According to DFT-HSE06, In1 N3 Sc1 Y1 [P3m1] has a calculated smallest valence-to-conduction band gap at the same k-point of 3.182 eV.

At the DFT-r2SCAN level, the (110) surface of cristobalite-like GeSe2 [I-42d] (6.1 Å film) shows a calculated smallest valence-to-conduction band gap at the same k-point of 1.657 eV. Experimentally, bulk GeSe2 (P21/c) has a band gap of 2.5 eV (crystalline).